## aqueous conversion of [Zn(C2H4NO2)2(H2O)2] (octahedral, singlet, ligand bound by 2 amine N and 2 carboxyl O) to [Zn(C2H4NO2)2] (tetrahedral, singlet, ligand bound by 2 amine N and 2 carboxyl O), balanced by liquid water; ligand, in any protonation state: glycinate
LC-ωPBE-D3(BJ)/SMD//B3LYP-D4 with no outer waters results
remark: not checked against measurements
standard Gibbs energy change at 25 °C: -15.9 kJ mol⁻¹